Computed values

Task: estimate the PET-MAD-S 1.6 (machine-learned potential) result for KFr3Br4 [Cmmm] (remark: doubtful: it relaxed to a cell whose proportions differ from the given one's by over 8%; without LO-TO splitting).
Answer: highest optical phonon frequency at Γ 87 cm-1

Task: estimate the PET-OMat-S (machine-learned potential) result for GaSc2YN4 [Pmmm] (remark: without LO-TO splitting).
Answer: highest optical phonon frequency at Γ 597 cm-1

Task: estimate the PET-OMat-S (machine-learned potential) result for Cu2Sc3Mg [P4/mmm] (remark: without LO-TO splitting).
Answer: highest optical phonon frequency at Γ 246 cm-1

Q: What does PET-OMat-S (machine-learned potential) give for PtZr3Hf3Sb2 [P-62m] (remark: without LO-TO splitting)?
A: The highest optical phonon frequency at Γ is 191 cm-1.

Task: estimate the PET-OMat-S (machine-learned potential) result for CuAg3Co3Ir [P-4m2] (remark: without LO-TO splitting).
Answer: highest optical phonon frequency at Γ 228 cm-1

Task: estimate the SevenNet-0+D3(BJ) (machine-learned potential) result for La3AgO6 [P2/m] (remark: without LO-TO splitting).
Answer: highest optical phonon frequency at Γ 519 cm-1

Task: estimate the rev-vdW-DF2 result for AlPSiS [P3m1] (remark: without LO-TO splitting).
Answer: highest optical phonon frequency at Γ 518 cm-1

Q: What does GGA-PBEsol give for PbCoMg [P4/nmm] (remark: without LO-TO splitting)?
A: The highest optical phonon frequency at Γ is 261 cm-1.

Q: What does SevenNet-l3i5 (machine-learned potential) give for Hg2Sr2As3 [C2/m] (remark: without LO-TO splitting)?
A: The highest optical phonon frequency at Γ is 215 cm-1.

Q: What does r²SCAN give for Cu3Ni4 [I4/mmm] (remark: doubtful; without LO-TO splitting)?
A: The highest optical phonon frequency at Γ is 269 cm-1.

Q: What does GGA-PBEsol give for Cu3ZrS4 [P-43m] (remark: without LO-TO splitting)?
A: The highest optical phonon frequency at Γ is 409 cm-1.

Q: What does SevenNet-0 (machine-learned potential) give for Mo2Al2RuC5 [R3m] (remark: without LO-TO splitting)?
A: The highest optical phonon frequency at Γ is 663 cm-1.